Computed values

A (01-12) slab of ZrCaO3 [R-3] (terminated by O over O and Ca, from the bulk band edges) was studied in DFT (r2SCAN), where its valence band maximum below the vacuum level equals 5.8 eV.
Within r2SCAN+rVV10 with HSE06 band edges, In on Cd's site in Cd3Se2S [Cc] (site 4a at 0.0 0.24 0.51, in the growth that favours it most) is found to have a formation energy (charge +1, Fermi level at VBM) of -1.35 eV and a formation energy (charge 0, Fermi level at VBM) of 0.32 eV.
Within r2SCAN with HSE06 band edges, a N atom occupying a Se lattice site (NSe) in GaBeCuSe3 [Cm] (Wyckoff 2a (0.18, 0, 0.41), at the chemical potential limit that most favors the defect) is found to have a formation energy (E_F = E_g/2) of 1.39 eV.
The (11-1) surface of AgPdZr2F11 [C2/m] (ending in PdF2 over F, from the bulk band edges) was studied in DFT (r2SCAN), where its E_vac − E_CBM equals 5.5 eV.
Within r2SCAN with HSE06 band edges, a Cl atom occupying an O lattice site (ClO) in sillenite-type TiBi12O20 (Wyckoff 8c, x = 0.19, y = 0.19, z = 0.19, in the chemical potential limit that most favors the defect) (remark: further charges may be stable) is found to have a formation energy (E_F = E_g/2) of 0.98 eV.
A F atom occupying a Se lattice site (FSe) in β-SnSe was studied in hybrid DFT (HSE06) (remark: By its imaginary polar vibration the perfect crystal would distort at 0 K, and these numbers are for the undistorted form), where its (+/0) charge transition level above the VBM equals 0.48 eV and its (+/0) charge transition level below the CBM equals 0.00 eV.
An Al atom occupying a Mg lattice site (AlMg) in MgSO4 [Pnma] (at the allowed chemical potentials that minimize its formation energy) was studied in r2SCAN with HSE06 band edges (remark: further charges may be stable), where its formation energy (charge +1, Fermi level at VBM) equals -2.23 eV.
Within DFT (r2SCAN), the (101) surface of B11 ZrAg [P4/nmm] (ending in Zr over Ag) is found to have a half the trace of the surface stress tensor (tensile positive) of 1.9 N/m.